DFT results

formula, system, theory, remark, desorption energy of the gaseous byproduct [eV]
"dried amorphous SiO2, with strained, exposed Si and 1.4 free OH per nm²", "reaction O-H* + Si2Cl6 → O-Si(SiCl3)Cl2* + HCl (first ligand exchange; SiCl3 = trichlorosilyl), 1.45 nm² cell", HSE06-D3(BJ)//r²SCAN+rVV10 with a ωB97M-V cluster correction, not checked against measurements; includes a rearrangement after desorption; one patch of a glass that a learned potential made, -0.25